- tricalcium divanadate (space group R-3m, rhombohedral): r2SCAN+rVV10 cell volume per atom 12.6 A^3/atom
- (011)-oriented Sn(PO4)F surface (space group C2/c, monoclinic): r²SCAN surface energy per unit area 1.07 J/m^2
- Mg2SnTe3 (space group P63/mmc): r2SCAN+rVV10 calculated electronic band gap 0.39 eV
- CsNi2B2 (space group Cmcm, orthorhombic): the RPA on formation and cohesion (on r2SCAN's orbitals) RPA formation energy -0.09 eV per atom
- CsNdTeSe (space group R3m, rhombohedral): r²SCAN incompressibility 31 GPa
- AlSi7C7N (space group Pmn21, orthorhombic): r2SCAN+rVV10 shear modulus μ 189 GPa, tensile modulus 444 GPa
- Cu2ZnGeO4 (space group C2/m): r²SCAN E_form -1.26 eV per atom
- (001)-oriented CsLaTh2O6 surface (space group P21/m, monoclinic): r²SCAN semilocal ionization energy 2.12 eV, semilocal EA -1.39 eV
- orthorhombic samarium monoaluminate: HSE06 (remark: 4f levels left out) calculated electronic band gap 6.37 eV
- Sc4ZrN5 (space group Cmmm, orthorhombic): r²SCAN incompressibility 226 GPa
- Na3V(SO4)3 (space group R-3, rhombohedral): a learned potential, on slabs that it relaxed and DFT didn't area-weighted surface energy of the Wulff shape (MLIP-relaxed slabs, no DFT relaxation) 0.46 J/m^2, relative area of the predominant {hkl} family on the equilibrium crystal shape (ECS), from MLIP-optimized slabs without DFT reoptimization 68 %, flatness of the Wulff polyhedron based on surface slabs relaxed only with a machine-learned force field 1, equilibrium morphology elongation (slabs optimised with an ML potential, not with DFT) 2.21, sphericity of the equilibrium crystal shape from slabs relaxed with a machine-learning potential rather than DFT 0.86
- Hf4Ti3In2PbB6N2 (space group P3m1, trigonal): r²SCAN (remark: the magnetic order is undecided) largest local moment 0.07 μ_B, magnetic polarization J 0.01 T, absolute DOS spin polarization at E_F 3 %, energy gain of the FM state over the most stable alternative spin configuration 0.0 meV per magnetic atom